Simulation summary

[rev-vdW-DF2] the reaction Ru(acac)2(CO)2* → Ru(acac)(CO)2* + acac* on Ru(0001) precovered with 5.0 O per nm², 1.59 nm² cell, acac: acetylacetonate (remark: this method missed its lab check on clean surfaces' barriers; a lower path may have been missed; any barrier to entering the layer is left out; DFT didn't follow the whole path): apparent activation energy relative to the gas-phase reactant = -1.90 eV
[r²SCAN ΔSCF on r²SCAN+rVV10 geometries] β-Si3N4(0001) (6.0 NH2/nm², 6.0 NH/nm²), Zr atom (in C9H24N3Zr; bonded to 3 N, and to 2 N of the surface) of the adsorbed product of the step N-H* + Zr(NEtMe)4 → N-Zr(NEtMe)3* + HNEtMe, adsorbate coverage of 0.67 per nm² (remark: not checked against measurements; the product may have lower forms; less sure for a transition metal in a compound): core-level Zr 3d5/2 binding-energy shift (relative to Zr bonded to 4 N in gaseous Zr(NEtMe)4) = -0.86 eV, initial-state part of the Zr 3d5/2 shift (relative to Zr bonded to 4 N in gaseous Zr(NEtMe)4) = -0.03 eV, final-state (screening) part of the Zr 3d5/2 shift (relative to Zr bonded to 4 N in gaseous Zr(NEtMe)4) = -0.83 eV
[r²SCAN+rVV10//rev-vdW-DF2] dissociation of adsorbed CH3OH into adsorbed CH2OH and H on CH2CHCH2-precovered Rh(211) (2.8 CH2CHCH2 per nm²), supercell area of 1.07 nm² (remark: the same calculation in rev-vdW-DF2 missed its lab check on clean surfaces' barriers; any barrier to entering the layer is left out; the slab's lower magnetic state isn't used): apparent activation energy relative to the gas-phase reactant = -0.11 eV
[DFT-r2SCAN] ScAl in Pm-3m, free-standing 1.52 nm diameter [100] nanowire, 32 atoms per repeat, as Al16Sc16 (remark: not checked against measurements; magnetic here, unlike the bulk, perhaps spuriously): E − E_bulk per atom at 0 K = 0.492 eV/atom, energy relative to bulk, normalised to the nominal surface area (T = 0 K) = 1.56 J m⁻²